Crystal; Space group; Case; Method; Remark; Result
the reaction cyclo[C(CF3)CHC(CF3)OSiO]* → SiOC(CF3)(CHC(CF3)(O))* on Ir(111); -; -; harmonic transition-state theory on RPBE//rev-vdW-DF2; -; "200 °C forward rate constant, log10(k/s⁻¹) 3.8; 300 °C forward rate constant, log10(k/s⁻¹) 5.3; 400 °C forward rate constant, log10(k/s⁻¹) 6.3; lg(k_rev/s⁻¹) at 300 °C 10.7"
amorphous In-Zn-O with In:Zn = 2:1; -; In atom (bonded to 6 O at 2.14 to 2.32 Å), defect-free, quenched sample 6; HSE06 on r2SCAN geometries; "such values missed their lab check, which had only other elements; a learned potential made the glass"; C_Q (e²qQ/h) of ¹¹⁵In 184 MHz
gaseous ScH(tBu)2; -; name: bis(tert-butyl)hydridoscandium; ωB97X-D3(BJ); -; "Sc–H distance (center to ligand) 1.871 angstrom; minimum Sc–C distance between central atom and ligand 2.133 angstrom; maximum Sc–C distance (central atom to ligand) 2.156 angstrom; C–Sc–C angle 119 degrees; smallest C–Sc–H bond angle 119 degrees; largest C–Sc–H bond angle 122 degrees"
the aqueous oxidation of the Si-H bond of Si-H on the dimer of a nine-atom cage cut from Si(100) and capped with H (a cluster model of silicon) by H2SO5; -; 3 further explicit waters, etchant at 1 mol/L, its parts already together, one-step oxidation; ωB97M-V/C-PCM//B3LYP-D4; "this method missed its lab check; the change with temperature is unreliable; B3LYP-D4 and ωB97M-V disagree, so the saddle may be misplaced; probably too high, as this functional overestimates saddles with a long O-O bond"; "base-10 logarithm of the per-bond Eyring rate in s⁻¹ at 80 °C and a pre-associated etchant concentration of 1 mol L⁻¹ -10.2; base-10 logarithm of the per-bond Eyring rate in s⁻¹ at 130 °C and a pre-associated etchant concentration of 1 mol L⁻¹ -8.4"
Gd-substituted polar orthorhombic HfO2 with Gd on 6.25% of cation sites and 1.56% of the O sites vacant to compensate it; -; (001) film at +2% biaxial strain, one quasi-random Hf30Gd2O63 cell, lowest unconstrained path found for polarization reversal in 32 formula units; HSE06 on r2SCAN+rVV10 geometries; "not checked against measurements; the path passes a structure below both polar states; its saddle is one of uniform reversal"; ferroelectric switching barrier 8.6 meV per formula unit
the reaction CoCp2* → Co(Cp)* + (Cp)* on Co/Si-terminated CoSi(100) precovered with 1.9 (Cp) per nm²; -; 1.56 nm² cell; harmonic transition-state theory on rev-vdW-DF2; "this method missed its lab check on clean surfaces' barriers; a lower path may have been missed; DFT didn't follow the whole path; may be too fast, as any rise to the separated fragments isn't counted"; "200 °C forward rate constant, log10(k/s⁻¹) -5.8; 300 °C forward rate constant, log10(k/s⁻¹) -2.6; 400 °C forward rate constant, log10(k/s⁻¹) -0.4; decadic logarithm of the reactive sticking coefficient at 300 °C in the absence of blocking by the layer -9.3"
rutile tin dioxide; P42/mnm, #136; In_Sn-In_Sn pair, charge 0, spin 1, about Cs symmetry, nucleus: In with 6 O at 2.07 to 2.23 Å, part of the defect, 2.23 Å from the atom with the most spin; hybrid DFT (HSE06); -; "¹¹⁵In nuclear quadrupole coupling constant -122 MHz; η 0.59; site spin magnetisation (Voronoi-cell integration) -0.004 electrons; s-orbital spin population in the atom's PAW sphere -0.003 electrons; net p-electron spin within the atom's projector augmented-wave sphere -0.005 electrons; d contribution to the site's PAW-sphere spin magnetisation -0.001 electrons"
bare Nb(110) substrate; -; ordered monolayer of the carboxylic acid C7H6O2 (R-COOH → RCOO* + ½ H2, R = phenyl), 3.72 molecules per nm², 2 per cell; optB88-vdW on rev-vdW-DF2 geometries; "this kind of calculation missed its lab check; such changes were mostly too negative; noisy by about 0.05 eV; a carboxylate has bent over, and binds through its carbon too"; work function change upon coating -1.08 eV
SiH2I2(ads) → SiH2I(ads) + I(ads) on WSi2(112) (tetragonal, Si termination, O precoverage 12.9 nm⁻²); -; 1.24 nm² cell; r2SCAN+rVV10//rev-vdW-DF2; "the same calculation in rev-vdW-DF2 missed its lab check on clean surfaces' barriers; the surface itself rearranges; may include a further rebuilding of the surface; only an estimate, as no saddle converged"; "ETS − E(separately adsorbed products) 1.75 eV; energy of the activated complex relative to the reactant in the gas phase 0.87 eV"
alpha-quartz GeO2; P3121; Si on Ge's site next to Si on Ge's site, charge 0, C1 symmetry, local vibrational mode: the 7th highest of 16, shared by the defect's Si and Si, in a phonon gap; DFT (r2SCAN); its lab check passed, but had no case like this; "harmonic frequency 750 cm⁻¹; harmonic vibrational frequency ω after ²⁸Si-to-³⁰Si isotopic substitution of the defect's two Si atoms 734 cm⁻¹; harmonic LVM frequency with one ¹⁶O located 1.62 Å from the defect Si replaced by ¹⁸O 744 cm⁻¹"
HfO2; Pca21; Ta on Hf's site next to interstitial H, charge -3, spin 1/2, about C1 symmetry, nucleus: O with 3 Hf at 2.04 to 2.61 Å and 1 Ta at 2.11 Å, 2.11 Å from the atom with the most spin; r2SCAN on HSE06 geometries; "the electron may be partly the host's own; in a test radical the isotropic part was over 25% off the all-electron value"; "¹⁷O isotropic hyperfine coupling constant -3.59 MHz; ¹⁷O dipolar hyperfine coupling T (A∥ = a_iso + 2T) -4.66 MHz"
amorphous Ga-Zn-O with Ga:Zn = 1:2; -; "Ga atom (bonded to 4 O; 3.81 Å from the defect) at an O vacancy (charge +2; the missing O was bonded to 1 Ga and 2 Zn; nearest metals Zn at 2.1 Å, Zn at 2.1 Å, Ga at 2.5 Å, Zn at 2.9 Å and Zn at 3.3 Å)"; DFT (r2SCAN); "not checked against measurements; a learned potential made the glass; includes a lasting rearrangement of the glass; without the cell's charged background, about 0.2 eV higher per unit of positive charge; with the core hole its sign may differ"; "Ga 1s BE shift (initial state only) vs. mean Ga BE of the defect-free film 0.03 eV; Ga 1s binding energy shift in the initial-state approximation, relative to the same atom without the defect 0.11 eV"
amorphous-phase InGaZnO4; -; "Ga atom (bonded to 4 O; 3.66 Å from the defect) at an O vacancy with one H 2.4 Å away (charge -1; as H on metal; the missing O was bonded to 3 In and 1 Ga; the metals nearest to the vacant site are Ga at 1.4 Å, In at 1.9 Å, In at 2.1 Å, In at 2.5 Å and Ga at 3.4 Å)"; DFT (r2SCAN); "such values missed their lab check; a learned potential made the glass; it may ionize in a larger cell; metals trap two of the electrons, and in HSE06 such forms are almost never as stable as charge +1"; "C_Q (e²qQ/h) of ⁷¹Ga 22.3 MHz; quadrupole asymmetry parameter η 0.65"
Mo3Si; Pm-3n; dissolved Fe, rich limits set by the pure elements or spontaneous vacancies, ignoring other compounds; RPBE on r2SCAN geometries; not checked against measurements; "activation energy for interstitial diffusion at equilibrium under Mo-rich conditions, referenced to the most stable site 5.17 eV; activation energy for interstitial diffusion at equilibrium under Si-rich conditions, referenced to the most stable site 4.99 eV"
SiO2 on GaN(1-100); -; "Si atom (bonded to 2 O at 1.60 to 1.61 Å, 1 N at 1.84 Å and 1 Si at 2.48 Å; 1.5 Å from the defect's centre; 0.9 Å into the amorphous SiO2 from the interface) at an O vacancy (charge 0; 1.4 Å into the amorphous SiO2 from the interface) in a stack"; r2SCAN ΔSCF on HSE06 geometries; "atoms' shifts narrowly missed their lab check; one small model of the interface; the frozen core made Si's shifts 12% too large in test molecules"; Si 2p chemical shift from the average binding energy in the bulk-like region of the amorphous SiO2 in the absence of the defect -1.50 eV
indium arsenide; F-43m, #216; in shear on (001) along [100], other stresses relaxed; DFT (r2SCAN); -; "elastic strain energy per atom at a shear strain of 1.4% 0.7 meV per atom; elastic strain energy per atom at a shear strain of 3.5% 4.1 meV per atom; elastic strain energy per atom at a shear strain of 7% 16.7 meV per atom; elastic strain energy per atom at a shear strain of 10.5% 37.5 meV per atom; elastic strain energy per atom at a shear strain of 14% 66.2 meV per atom; elastic strain energy per atom at a shear strain of 17.5% 103.0 meV per atom"
β-Si3N4(0001) with surface densities of 6.0 nm⁻² for NH2 and 6.0 nm⁻² for NH; -; band of the N-H stretch of hydrogen-bonded NH2 bonded to Hf and Si (one mode per cell) at the reacting site before the step N-HfCl3* + N2H4 → N-HfCl2(NHNH2)* + HCl (earlier: HfCl4 binds at N-H and loses Cl as HCl), 1.5 nm² cell; rev-vdW-DF2; such values missed their lab check in r2SCAN+rVV10; harmonic vibrational frequency 3208 cm⁻¹
θ-Al2O3; C2/m; N on O's site next to interstitial H, charge +1, spin 1/2, on the O site with 3 Al at a mean 1.79 Å, about C1 symmetry, nucleus: O with 3 Al at 1.75 to 1.87 Å, 2.9 Å from the atom with the most spin; DD-PBE0 on HSE06 geometries; this charge is never the stable one; "¹⁷O isotropic hyperfine coupling constant -4.21 MHz; ¹⁷O dipolar hyperfine coupling T (A∥ = a_iso + 2T) -3.55 MHz; ¹⁷O NQCC 3.72 MHz; site spin magnetisation (Voronoi-cell integration) 0.020 electrons"
wurtzite AlN with Be on 25% of the cation sites and Hf on 25% of the cation sites; -; stress-free, one quasi-random Al24Be12Hf12N48 cell, uniform polarization reversal through the layered hexagonal structure; DFT (r2SCAN); not checked against measurements; "ferroelectric switching barrier 148.9 meV per formula unit; relative energy of the reversed state (initial state = 0, dopants not redistributed) 10.9 meV per formula unit; half the switched polarization along c 106.0 μC/cm²"
tetragonal SrTiO3(001) (TiO2 termination), clean at the outset, after O→F exchange of 0.8 O per nm² with 2 F per O removed; -; 1.21 nm² cell; r2SCAN+rVV10; -; nbb,broken per simulation cell 0
aniline adsorbed on a free monolayer of MoSe2; -; coverage 0.66 per nm², intact; RPBE-D3//r2SCAN+rVV10; not checked against measurements; adsorption energy (negative if bound) -0.69 eV
Si(100)-(2×1), with one F on each dimer atom; -; "etch step (*Si)2(*SiF)CF + F(g) → (*Si)(*SiF)CF2 + *Si• (F• breaking the C-Si back bond, from the C side; C in place of the reacting Si atom), 1.18 nm² cell"; HSE06-D3(BJ)//r2SCAN+rVV10; not checked against measurements; reaction energy from the separated reactants to the product -1.99 eV
TiSi2; Cmcm; Ru on Si's site, the lowest of the inequivalent sites; PBEsol on r2SCAN geometries; not checked against measurements; Ru impurity formation energy, referenced to bulk Ru and bulk Si 0.21 eV
gaseous AlEt2; -; name: diethylaluminium; binary-encounter-Bethe (BEB) theory on G0W0 levels//ωB97X-D3(BJ); not checked against measurements; "⟨σ_ion v⟩ for Maxwellian electrons at kT_e = 2 eV 9.2e-16 m³/s; ⟨σ_ion v⟩ for Maxwellian electrons at kT_e = 3 eV 5.4e-15 m³/s; ⟨σ_ion v⟩ for Maxwellian electrons at kT_e = 5 eV 2.9e-14 m³/s; ⟨σ_ion v⟩ for Maxwellian electrons at kT_e = 10 eV 1.3e-13 m³/s"
non-crystalline SiO2 bearing 4.1 fluorine atoms per nm²; -; "etch step (*O)SiF3 + HF(g) + NH3(g) → *OH + NH3(g) + SiF4(g) (HF breaking the last Si-O back bond, with NH3 as the proton's relay; once the site has reacted with 2 HF), at the Si that starts bonded to F at 1.56, F at 1.57, F at 1.57 and O at 1.60 Å, whose 1.60 Å bond breaks, 1.45 nm² cell"; rev-vdW-DF2//r2SCAN+rVV10; "r2SCAN+rVV10 missed its lab check on barriers; a barrierless path may exist; a higher saddle may lie on the way; one patch of a glass that a learned potential made; one site of one small amorphous model; the saddle covers only a later part of the step; the saddle covers only part of the step; the surface is metastable, as it has a lower form"; activation energy of the reverse reaction starting from the adsorbed products 0.07 eV
6-atom Nb cluster on the Al(111) surface; -; unreacted with the surface; RPBE; "the same calculation in r2SCAN+rVV10 missed its lab check; a larger cell may hold a lower, longer shape; rests on an intact structure that is metastable against reacting with the surface"; flat-lying to heaped or upright conversion energy 0.11 eV
Be-Ti co-doped h-BN-like GaN (4.17% Be, 4.17% Ti of cation sites), constrained to be planar; -; stress-free, one quasi-random Ga44Be2Ti2N48 cell; r2SCAN+rVV10; not checked against measurements; "unit-cell edge length a 3.285 angstrom; lattice constant c 4.711 angstrom"
gallium nitride; -; O_N-Fe_Ga pair, charge 0, spin 2, about Cs symmetry, nucleus: O with 3 Ga at 1.96 to 1.98 Å and 1 Fe at 2.20 Å, part of the defect, 2.2 Å from the atom with the most spin; hybrid DFT (HSE06); -; net p-electron spin within the atom's projector augmented-wave sphere 0.025 electrons
splitting of Si(OSiH3)(OH)2-OH (model cluster for SiO2) at its Si–O bond by aqueous HF with two etchant molecules taking part; -; 3 further explicit waters, etchant at 1 mol/L, its parts already together, an alternative to the lowest path found, associative path; ωB97M-V/C-PCM//B3LYP-D4; this method missed its lab check; Δ‡G at 25 °C (greatest increase from the reactants or any preceding local minimum) 71.0 kJ/mol
molybdenum phosphide; P-6m2, #187; Pd diffusion via vacancies, on Mo's site, paired with a vacancy of Mo; optB86b-vdW on r2SCAN geometries; "not checked against measurements; a structure wasn't relaxed in its final electronic state; an upper bound; activation energies built on it missed their lab check"; "migration energy in the (001) plane 3.89 eV; upper-bound activation energy for migration in three dimensions 5.35 eV; highest transition-state energy among the impurity hops, referenced to the ground-state impurity–vacancy complex 0.84 eV"
amorphous Ga-Zn-O with Ga:Zn = 2:1; -; "Ga atom (bonded to 4 O; to 5 O without the defect; 2.46 Å from the defect) at an O vacancy (charge +2; the missing O was bonded to 3 Ga; nearest metals Ga at 1.7 Å, Ga at 1.9 Å, Ga at 2.5 Å, Ga at 3.3 Å and Zn at 3.3 Å)"; DFT (r2SCAN); "such values missed their lab check; a learned potential made the glass; includes a lasting rearrangement of the glass"; "C_Q (e²qQ/h) of ⁷¹Ga 34.0 MHz; quadrupole asymmetry parameter η 0.13"
ZnTe; F-43m; B-for-Zn substitution, defect charge +1, carrier-phonon scattering not included; PBEsol (partly with r2SCAN force constants) + T-matrix and Boltzmann transport; "the same calculation in r2SCAN missed its lab check on dopants that give free carriers; the defect's scattering is probably a little low"; "critical defect concentration for a 10% drop in κL at 300 K 3.5e+19 per cm³; critical defect concentration for a 50% drop in κL at 300 K 4.3e+20 per cm³"